Crystal  Space group  Theory  λ at the reflectance dip [nm]  Reflectance at the dip [%]
Sc4IrAu3  P4/mmm  r2SCAN  510  27
PdRuO4  Cmmm  r2SCAN  670  38
Sr2MgPd3As4  P-4m2  r2SCAN  500  23
cubic Fe4 Ga1 Ti1  #216  r2SCAN  510  51